crystal; symmetry; system; functional; remark; result; experiment
monoclinic InCuTe2; C2/m, No. 12; -1% biaxial strain in the (100) plane; PBE+D4; -; "D(E) averaged from about 0.2 eV below to about 0.2 eV above E_F 0.622 states/eV per atom; average Fermi velocity 6.105 10⁵ m/s; energy difference ΔE with respect to the unstrained lattice 1.104 meV per atom; mean in-plane stress (negative in compression) -0.800 GPa"; -
YTe2I2; -; 2D slab; BLYP; -; IP 5.35 eV; -
hexagonal MoSSe; P-6m2, No. 187; +2% uniaxial strain along [11-20]; GFN1-xTB (tight binding); doubtful: it relaxed to a cell whose proportions differ from the given one's by over 8%; "orientationally averaged effective hole mass (harmonic average) 1.436 m₀; energy difference ΔE with respect to the unstrained lattice 2.872 meV per atom; applied uniaxial stress (σ > 0 for tension) 2.370 GPa"; -
CoGa3; P42/mnm; -1.5% uniaxial strain along [001]; DFT-PBE; -; "energy difference ΔE with respect to the unstrained lattice 1.108 meV per atom; applied uniaxial stress (σ > 0 for tension) -1.575 GPa"; -
ZnHgCl4; -; 2D slab, +0.75% uniaxial strain in its plane, at right angles to a shortest lattice vector; HSE06@PBE; -; calculated lowest direct band-gap energy E_dir 3.806 eV; -
rhombohedral Mn2Te3; R-3c, No. 167; +1.6% biaxial strain in the (0001) plane; DFT-PBEsol; -; "lattice parameter a 6.766 Å; ρ_calc 7.274 g/cm^3; mean distance to the closest neighbouring atom 2.652 Å; shortest Te nearest-neighbour distance 2.652 Å"; -
MgZn3O4; P3m1; -1.2% biaxial strain in the (11-20) plane; rigid-ion Morse (force field); -; "energy difference ΔE with respect to the unstrained lattice 1.415 meV per atom; mean in-plane stress (negative in compression) -1.542 GPa"; -
tetragonal HfGeO4; P-42_1m, No. 113; -; PW91; -; effective mass of electrons 0.43 m₀; -
cubic AlInO3; Pm-3m, No. 221; -; DFT-PBE; -; atomic volume 10.2 Å³/atom; -
orthorhombic TaCs2PAs; Immm, No. 71; -; DFT-PBE; -; atomic volume 38.2 Å³/atom; -
orthorhombic NbTi2HfN4; Pmm2, No. 25; at 3 GPa; DFT-PBE; -; "lattice parameter a 3.069 Å; unit cell dimension b 4.375 Å; c-axis length 6.174 Å; ρ_calc 8.476 g/cm^3; mean distance to the closest neighbouring atom 2.141 Å; shortest Nb nearest-neighbour distance 2.178 Å"; -
tetragonal GeSi11; P-4m2, No. 115; +1.2% biaxial strain in the (001) plane; DFT (LDA); doubtful: the gap is so narrow that the bands may be inverted; effective mass of electrons 0.26 m₀; -
tetragonal Sn2PbCaO6; P4/mmm, No. 123; at 10 GPa; DFT-PBEsol; -; "lattice parameter a 3.974 Å; c-axis length 7.950 Å; ρ_calc 7.681 g/cm^3; mean distance to the closest neighbouring atom 2.144 Å; shortest Ca nearest-neighbour distance 2.758 Å; maximum first-shell bond length around calcium 2.810 Å"; -
rock salt HfC; -; -; DFT-PBEsol; -; "D(E) averaged from about 0.2 eV below to about 0.2 eV above E_F 0.144 states/eV per atom; Hill-averaged shear modulus G_H 191.4 GPa; aggregate Young's modulus Y (VRH) 459.5 GPa; C11 553.1 GPa; C12 106.7 GPa; C44 172.7 GPa"; shear modulus = 182 GPa (NaCl type, 298 K, sample density 11.94 g/cm3, not fully dense), Young's modulus = 424 GPa (rock salt), C11 = 500 GPa (B1 NaCl, 298 K), C12 = 114 GPa (B1 NaCl, 298 K), C44 = 180 GPa (B1 NaCl, 298 K)
SnSi7; P-43m; -; HSE06@PBE; -; calculated lowest direct band-gap energy E_dir 0.715 eV; -
triclinic Zr2Br5Cl3; P1, No. 1; -1.2% biaxial strain in the (010) plane; PBE+D3(BJ); doubtful; effective mass of electrons 3.02 m₀; -